Simulation summary

Compound; Symmetry; Case; Functional; Remark; Configurational energy relative to the ordered P3m1 structure containing 20% unlike pairs [meV per atom]
Hf2TiSiC4; P3m1; P3m1 order with 10% unlike pairs; HSE; -; -42.51
trigonal Mg2CdZnS4; P3m1; P3m1 order with 10% unlike pairs; GGA-PBEsol; -; -0.152
trigonal In2Ga3Al3As8; P3m1; P3m1 order with 0% unlike pairs; GGA-PBEsol; -; -1.342
trigonal MgCd2HgTe4; P3m1; P3m1 order with 30% unlike pairs; GGA-PBEsol; -; -0.481
trigonal Y2H2BrI3; P-3m1; P-3m1 order with 5% unlike pairs; HSE06+D3; -; -0.053
trigonal WTiSi2C4; P3m1; P3m1 order with 10% unlike pairs; PET-OMAD-S (machine-learned potential); -; -10.38
trigonal W2MoSiC4; P3m1; P3m1 order with 40% unlike pairs; OFR2; doubtful: it includes the strain energy of another functional's geometry; -0.242
Ta2TiSi2C5; P3m1; P3m1 order with 40% unlike pairs; HSE; doubtful: it includes the strain energy of another functional's geometry; 37.74